Simulation summary

[r²SCAN+rVV10] rock salt ZnO with Sr on 16.7% of the cation sites, stress-free, one quasi-random Zn40Sr8O48 cell (remark: this method missed its lab check): energy relative to the wurtzite phase = 132.6 meV per formula unit
[LDA + Kubo-Greenwood on PBEsol geometries] PdSi (Pnma), randomly placed Si atoms on Pd sites, 6.2 per 100 lattice sites, or 12% of the Pd sites, atoms at rest, averaged over directions (remark: not checked against measurements; a cell changed shape, which a film might not allow): residual electrical resistivity = 106 micro-ohm cm, concentration-normalised residual resistivity of the defects = 17 μΩ cm per % of sites